Calculated properties

Within r²SCAN+rVV10, wurtzite AlN doped with 33.3% Gd on the cation sites ((0001) film at +3% biaxial strain, one quasi-random Al32Gd16N48 cell, uniform polarization reversal through the layered hexagonal structure) (remark: not checked against measurements) is found to have a switching barrier Eb of 235.9 meV per formula unit and an end-point energy difference of the switching path (final minus initial) at fixed dopant arrangement of 1.2 meV per formula unit.
Within r²SCAN+rVV10, ZrO2 (polar orthorhombic, Pca2_1) with Ce on 6.25% of cation sites, dopants filling adjacent cation planes in turn, the planes perpendicular to the orthorhombic c axis of the polar phase (stress-free, Zr30Ce2O64 cell, uniform polarization reversal with the polar and spacer layers swapping roles) (remark: not checked against measurements) is found to have a switching barrier Eb of 29.8 meV per formula unit, an end-point energy difference of the switching path (final minus initial) at fixed dopant arrangement of -0.8 meV per formula unit and a switched charge density along c divided by two (Ps) of 50.8 μC/cm².
Sc- and F-doped o-ZrO2 (Pca2₁), Sc on 6.25% of cation sites and F on 3.12% of anion sites (stress-free, one quasi-random Zr30Sc2O62F2 cell, lowest unconstrained path found for polarization reversal in 32 formula units) was studied in r²SCAN+rVV10 (remark: not checked against measurements), where its switching barrier Eb equals 44.5 meV per formula unit.
Within DFT (r2SCAN), wurtzite Al0.75Sc0.25N with Gd on 8.33% of the cation sites (stress-free, one quasi-random Al32Sc12Gd4N48 cell, uniform polarization reversal through the layered hexagonal structure) (remark: not checked against measurements) is found to have a switching barrier Eb of 150.6 meV per formula unit and an end-point energy difference of the switching path (final minus initial) at fixed dopant arrangement of 15.2 meV per formula unit.